Formula	Space group	Case	Theory	Remark	Result	measured
rock-salt YN	Fm-3m	Ru substituting for Y, 12.5% Ru	DFT (r2SCAN)	-	a-axis length 4.803 angstrom; average distance from the dopant site to its 6 nearest neighbors 2.371 angstrom; relative change in volume per atom -5.553 %	-
Ba2PbB6O12	R-3	neutral Pb interstitial, 42-atom cell	SCAN+rVV10	doubtful	theoretical largest eigenvalue gap in the neighborhood of the Fermi level 1.216 eV	-
RuFeAl2	Fm-3m	-	PBEsol+DMFT	-	maximum PM-phase persistent d-shell moment 0.982 μB; maximum equal-time d-shell moment 1.885 μB	-
potassium triniobate (KNb3O8)	P21/m	zirconium dopant on a niobium site (4-fold site), 1 in every 12 substituted	DFT (PBEsol)	doubtful: it relaxed to a cell whose proportions differ from the given one's by over 8%	theoretical largest eigenvalue gap in the neighborhood of the Fermi level 2.513 eV; theoretical electronic gap between occupied and empty levels 0.000 eV	undoped KNb3O8 (Cmcm): optical gap 3.06 eV (solid-state synthesis, photocatalyst powder)